formula & symmetry & case & experiment & functional & remark & result \\
\hline
manganese (Mn) & P6_3/mmc, no. 194 & (0001) slab, 9.9 Å slab & - & DFT (PBEsol) & - & near-Fermi-level density of states (DOS, window half-width ≈ 0.2 eV) 1.131 states/eV per atom \\
SnTiO3 & - & neutral Sn vacancy in a sheet, 30-atom cell & - & DFT (r2SCAN) & doubtful & electron affinity χ 3.54 eV \\
ordered ZrCuGe0.5Si0.5P & P-4m2, no. 115 & neutral germanium on the silicon site, cell size N_atoms = 32 & - & HSE03 & - & near-Fermi-level density of states (DOS, window half-width ≈ 0.4 eV) 0.125 states/eV per atom \\
Sn4TaTi & I4/mcm, no. 140 & - & - & DFT (LDA) & - & near-Fermi-level density of states (DOS, window half-width ≈ 0.4 eV) 0.683 states/eV per atom \\
Nb3Te5 & P1, no. 1 & neutral tellurium vacancy (site 8 of 10), in the tellurium-rich limit, using a cell of 32 atoms & - & DFT (LDA) & doubtful: it includes the strain energy of another functional's geometry & E_form 3.93 eV \\
Ti2Zr3Mg & P4/mmm, no. 123 & neutral magnesium vacancy, 24 atoms per supercell, pure elements as reference & - & hybrid DFT (HSE06) & doubtful: it includes the strain energy of another functional's geometry & E_form 1.89 eV \\
InCuAgMg & F-43m, no. 216 & (1 1 0) slab, 4.6 Å slab & - & hybrid DFT (HSE06) & doubtful & near-Fermi-level density of states (DOS, window half-width ≈ 0.2 eV) 0.275 states/eV per atom \\
ZnTe & P6422 & Ag substituting for Zn, 1 in 12 & undoped ZnTe (F-43m): band gap 2.26 eV (bulk) & r2SCAN+SOC & - & calculated widest gap in the density of states around E_F 0.696 eV; calculated ε(lowest unoccupied) − ε(highest occupied) 0.000 eV \\
V2AlC MAX phase & P63/mmc & Mg substituting for V, 1 in 16 & - & hybrid DFT (HSE06) & - & near-Fermi-level density of states (DOS, window half-width ≈ 0.4 eV) 0.366 states/eV per atom \\
iridium (Ir) & P6_3/mmc, no. 194 & (0001) slab, 6.6 Å slab & - & DFT (r2SCAN) & - & near-Fermi-level density of states (DOS, window half-width ≈ 0.2 eV) 1.532 states/eV per atom \\
Ba2Au3Sn4Ge & P-4m2 & neutral Sn vacancy (site 1 of 3), 30-atom cell, from the pure elements & - & DFT (r2SCAN) & - & E_form 0.88 eV \\
BiCuYb & P6_3mc, no. 186 & (10-10) slab, 15.9 Å slab & - & rev-vdW-DF2 & - & near-Fermi-level density of states (DOS, window half-width ≈ 0.2 eV) 0.200 states/eV per atom \\
HfNbTi2C4 & Cm & (010) surface, 6.3 Å film & - & r2SCAN+D3(BJ)-ATM & - & work function 3.42 eV \\
Al6AgCu2Co6 & Fmmm, no. 69 & - & - & BEEF-vdW & doubtful: it includes the strain energy of another functional's geometry & alloy formation enthalpy from the I4/mmm parent compounds Co2CuAl2 and Co2AgAl2 15.73 meV atom⁻¹ \\
ordered CdS0.75Te0.25 & R3m, no. 160 & (11-20) slab, 10.6 Å slab & - & DFT (r2SCAN) & - & calculated minimum direct band gap 1.526 eV \\
Ta5TiC5Si & Cm & - & - & PBEsol+DMFT & - & max. long-lived d moment (PM state) 0.000 Bohr magnetons; largest equal-time local magnetic moment of any d shell 1.517 Bohr magnetons \\